With rVV10, we obtain for SnHg3Se2Te2 [Pm] a mean Hg-site bond distance (CN = 3) of 3.006 angstrom.